free-standing (101) slab of polar orthorhombic (Pca21) ZrO₂ with 8 cation layers, polar axis c, with 3 H2O taken up on each face and 1 × (H⁺ taken off on the positive face and H⁺ added on the negative face) per 37 Å² cell / r2SCAN+rVV10 (remark: not checked against measurements; sensitive to the arrangement of H) / vacuum level on the side the polarization points toward minus that on the opposite side -0.25 eV / ionization potential change ΔI compared with the bare slab (bulk valence band top to vacuum level, both faces averaged) -1.20 eV
free-standing wurtzite (P6_3mc) ZnO(0001) slab with 3 cation layers, 2×2 cell, with 2 × (OH⁻ added on the positive face and H⁺ added on the negative face) per 36 Å² cell / PBEsol on r2SCAN+rVV10 geometries (remark: not checked against measurements; sensitive to the arrangement of H) / vacuum level on the side the polarization points toward minus that on the opposite side -0.72 eV
free-standing (001) slab of polar orthorhombic (Pca21) Hf₀.₅Zr₀.₅O₂ with 2 cation layers, polar axis c, Hf and Zr in alternate planes, with 2 H2O taken up on each face per 26 Å² cell / r2SCAN+rVV10 (remark: not checked against measurements; it may have no barrier to the lower form; sensitive to the arrangement of H; only metastable) / vacuum level on the side the polarization points toward minus that on the opposite side -0.33 eV
free-standing (011) slab of polar orthorhombic (Pca21) HfO₂ with 8 cation layers, polar axis c, with 1 × (O²⁻ added on the positive face and O²⁻ taken off on the negative face) per 37 Å² cell / HSE06 on r2SCAN+rVV10 geometries (remark: not checked against measurements; it may have no barrier to the lower form; only metastable) / vacuum level on the side the polarization points toward minus that on the opposite side 1.81 eV
free-standing wurtzite (P6_3mc) AlN(0001) slab with 3 cation layers, 2×2 cell, with 3 × (OH⁻ added on the positive face and H⁺ added on the negative face) per 33 Å² cell / HSE06 on r2SCAN+rVV10 geometries (remark: not checked against measurements; sensitive to the arrangement of H) / vacuum level on the side the polarization points toward minus that on the opposite side 0.85 eV